Simulation summary

| Crystal | Symmetry | System | Functional | Remark | Result | measured |
|---|---|---|---|---|---|---|
| HfNiSi$_3$ | P2/m | - | PBEsol | - | density of states N(E) averaged over approximately E$_F$ ± 0.2 eV 0.185 states/eV per atom | - |
| Ag5Si | Amm2 | - | SCC-DFTB (tight binding) | - | density of states N(E) averaged over approximately E$_F$ ± 0.2 eV 0.386 states/eV per atom | - |
| MnCu4Cd5 | P4/mmm | - | MS-PBEl | - | density of states N(E) averaged over approximately E$_F$ ± 0.2 eV 0.310 states/eV per atom; largest local magnetic moment (spin contribution) 3.951 μB | - |
| Nb$_3$Ru$_2$Mo$_3$ | Immm | - | PBEsol | - | density of states N(E) averaged over approximately E$_F$ ± 0.2 eV 1.004 states/eV per atom; Voigt–Reuss–Hill shear modulus 67.03 GPa; Hill Young's modulus E$_H$ 184.4 GPa; Hill-averaged Poisson ratio 0.376; longitudinal wave velocity of the polycrystalline aggregate 5.749 km s⁻¹; polycrystalline shear wave velocity 2.564 km s⁻¹ | - |
| TiFeO$_3$ | R$\bar{3}$c | - | PBEsol+SOC | not the ground state | density of states N(E) averaged over approximately E$_F$ ± 0.2 eV 0.505 states/eV per atom; largest local magnetic moment (spin contribution) 3.548 μB; magnitude of the largest atomic orbital magnetic moment 0.039 μB | TiFeO3 (R-3): ordered moment = 4 μB (for Fe, approximate, neutron diffraction) |
| Ta$_4$Pd | I4/m | pressure: 10 GPa | BEEF-vdW | - | density of states N(E) averaged over approximately E$_F$ ± 0.2 eV 0.892 states/eV per atom | - |
| Ti$_4$PbSn | P$\bar{6}$m2 | - | vdW-DF3-opt1 | - | density of states N(E) averaged over approximately E$_F$ ± 0.2 eV 0.702 states/eV per atom | - |
| Hf3W | Immm | - | TPSS | - | density of states N(E) averaged over approximately E$_F$ ± 0.2 eV 0.964 states/eV per atom; mean Fermi velocity ⟨v$_F$⟩ 3.605 10⁵ m/s | - |
| Ba2IrRhTa2F2 | P-4m2 | - | vdW-DF3-opt2 | - | density of states N(E) averaged over approximately E$_F$ ± 0.2 eV 0.809 states/eV per atom | - |
| HfAuAg | I4mm | - | LDA | - | density of states N(E) averaged over approximately E$_F$ ± 0.2 eV 0.494 states/eV per atom; mean Fermi velocity ⟨v$_F$⟩ 2.392 10⁵ m/s; elastic constant C$_{11}$ 192.0 GPa; elastic constant C$_{12}$ 202.4 GPa; elastic constant C$_{13}$ 140.1 GPa; elastic constant C$_{33}$ 293.2 GPa | - |
| HfTaF6 | Fm-3m | - | PBEsol+SOC | doubtful: a missing or small moment may come from starting with too little spin, or none | density of states N(E) averaged over approximately E$_F$ ± 0.2 eV 0.867 states/eV per atom | - |
| MoPt$_2$ | Immm | (010)-plane biaxial strain: +2% | r²SCAN | - | density of states N(E) averaged over approximately E$_F$ ± 0.2 eV 0.597 states/eV per atom; mean Fermi velocity ⟨v$_F$⟩ 5.286 10⁵ m/s; E(ε) − E(0) 14.31 meV/atom; average in-plane normal stress (+ tensile, − compressive) 7.274 GPa | - |
| NbPtSe$_2$Te$_2$ | P$\bar{3}$m1 | - | PBEsol+SOC | - | density of states N(E) averaged over approximately E$_F$ ± 0.2 eV 0.466 states/eV per atom | - |
| NbTa | Cmmm | - | MS2 | - | density of states N(E) averaged over approximately E$_F$ ± 0.2 eV 1.410 states/eV per atom; mean Fermi velocity ⟨v$_F$⟩ 5.362 10⁵ m/s | - |
| Ta$_2$Ni$_3$ | P4/nmm | - | OFR2 | - | density of states N(E) averaged over approximately E$_F$ ± 0.2 eV 0.476 states/eV per atom | - |
| Re3Ir | Pm-3m | +1% biaxial strain in the (001) plane | HSE12 | - | density of states N(E) averaged over approximately E$_F$ ± 0.2 eV 0.446 states/eV per atom; mean Fermi velocity ⟨v$_F$⟩ 8.874 10⁵ m/s | - |
| Pb$_2$SnZnTe$_4$ | R$\bar{3}$m | - | SCAN | - | density of states N(E) averaged over approximately E$_F$ ± 0.2 eV 0.060 states/eV per atom | - |
| V$_2$Mo$_3$ | R$\bar{3}$m | - | r²SCAN | - | density of states N(E) averaged over approximately E$_F$ ± 0.2 eV 0.585 states/eV per atom | - |
| Hf$_2$MnTe$_4$ | C2/m | - | PBEsol | - | density of states N(E) averaged over approximately E$_F$ ± 0.2 eV 0.466 states/eV per atom; spin polarisation near the Fermi level -6.62 %; largest local magnetic moment (spin contribution) 3.614 μB | - |
| PdNi$_2$CoIn$_2$ | Cmmm | at the lattice parameters of PdNi$_2$AgIn$_2$ | PBEsol | - | density of states N(E) averaged over approximately E$_F$ ± 0.2 eV 1.099 states/eV per atom; spin polarisation near the Fermi level -59.10 %; largest local magnetic moment (spin contribution) 2.138 μB | - |
| Hf$_8$Ni | I4/mmm | at the lattice parameters of Ta$_8$Ni | PBEsol | - | density of states N(E) averaged over approximately E$_F$ ± 0.2 eV 1.209 states/eV per atom | - |
| Y$_3$C | R$\bar{3}$m | - | PBEsol | - | density of states N(E) averaged over approximately E$_F$ ± 0.2 eV 1.068 states/eV per atom; mean Fermi velocity ⟨v$_F$⟩ 1.940 10⁵ m/s | - |
| tetragonal Ba2FePbS6 (barium iron lead sulfide) | P4/mmm | - | SCAN+rVV10 | - | density of states N(E) averaged over approximately E$_F$ ± 0.2 eV 0.521 states/eV per atom; spin polarisation near the Fermi level -21.52 %; largest local magnetic moment (spin contribution) 3.180 μB | - |
| AuGe$_4$P$_2$ | C2/m | - | r²SCAN | - | density of states N(E) averaged over approximately E$_F$ ± 0.2 eV 0.267 states/eV per atom | - |